DFT results

Crystal & Space group & Functional & Result \\
\hline
Nb2NiAu & P4/mmm & DFT-r2SCAN & interband ε2 (3 eV) 18; interband ε2 (5 eV) 9.8 \\
K$_2$SbB$_3$O$_8$ & P2$_1$/c & DFT-HSE06 & calculated least direct gap 5.85 eV; calculated band gap with spin-orbit coupling 5.79 eV; calculated least direct gap with spin-orbit coupling 5.86 eV \\
Pt$_7$InB$_2$ & C222 & DFT-r2SCAN & nearest neighbours (Pt–B) 2.12 Å; nearest neighbours (Pt–In) 2.78 Å \\
CrTa$_2$Se$_6$ & C2/m & r2SCAN+rVV10 & magnetisation 0.15 T; spin polarisation at Fermi level -49 % \\
Ba$_5$Pd$_2$Ga & I4/mcm & DFT-r2SCAN & plasma frequency 1.73 eV; rms Fermi velocity 2.62 ×10⁵ m/s; resistivity times mean free path 48.1 ×10⁻¹⁶ Ω m²; lowest plasma frequency 1.48 eV; highest plasma frequency 1.84 eV; resistivity times mean free path along best axis 42.5 ×10⁻¹⁶ Ω m² \\
Sr$_5$Pa$_3$O$_{12}$ & P$\bar{6}$2m & DFT-r2SCAN & bulk modulus 98 GPa \\
RbCuVTe3 & P21/m & r2SCAN+rVV10 & hole mass (along b) 2.3 m_e; hole mass (at 3° from c) 3.4 m_e; hole mass (at 3° from the normal to the bc plane) 19 m_e \\
VFe$_2$Zn & P4/mmm & DFT-r2SCAN & permittivity at 633 nm (ε1) 5.5; permittivity at 633 nm (ε2) 35 \\
MgPd7Pt4 & P-1 & DFT-r2SCAN & mean Bader basin volume (Mg) 5.2 Å³; mean Bader basin volume (Pd) 15.4 Å³; mean Bader basin volume (Pt) 16.9 Å³ \\
NaLiPdSe$_2$ & Cmc2$_1$ & DFT-r2SCAN & mean Bader basin volume (Na) 9.2 Å³; mean Bader basin volume (Li) 4.1 Å³; mean Bader basin volume (Pd) 22.7 Å³; mean Bader basin volume (Se) 32.9 Å³ \\
Ca3Zn9Al2 & Immm & DFT-r2SCAN & colour CIELAB (L*) 85; colour CIELAB (a*) 2; colour CIELAB (b*) 0.00; colour CIELAB (C*) 2 \\
Pd$_2$NbIn & P4/mmm & DFT-r2SCAN & states at the Fermi level per eV per atom of its element (Pd 4d) 0.32; states at the Fermi level per eV per atom of its element (Nb 4d) 1.29; states at the Fermi level per eV per atom of its element (In 5s) 0.070; states at the Fermi level per eV per atom of its element (In 5p) 0.38 \\
W$_8$Mn & I4/mmm & DFT-r2SCAN & net moment 0.25 μB per atom \\
K2PuBr6 & C2/m & r2SCAN+U & nearest neighbours (Pu–Br) 2.76 Å; nearest neighbours (K–Br) 3.32 Å \\
ZrCo$_2$Ni$_4$ & I4/mmm & DFT-r2SCAN & electrons per atom (filled shells, Zr 4d) 3.2; band centre from the Fermi level (filled shells, Zr 4d) -2.89 eV; electrons per atom (filled shells, Co 3d) 7.7; band centre from the Fermi level (filled shells, Co 3d) -3.01 eV; electrons per atom (filled shells, Ni 3d) 8.8; band centre from the Fermi level (filled shells, Ni 3d) -2.13 eV \\
Sc$_2$CoPt & P4/mmm & DFT-r2SCAN & field gradient Vzz (Sc) 0.91 ×10²¹ V/m²; field gradient's asymmetry (Sc) 0.10; quadrupole coupling size (Sc) 4.82 MHz; highest NQR line (Sc) 1.03 MHz; field gradient Vzz (Co) -1.56 ×10²¹ V/m²; field gradient's asymmetry (Co) 0.00 \\